Simulation summary

[PBE+D3(BJ)] Na2LiN3O6 (space group Imm2) (remark: doubtful: the cell and its end members may not have kept one structure): alloy formation enthalpy from the Imm2 parent compounds NaNO2 and LiNO2 = 11.12 meV/atom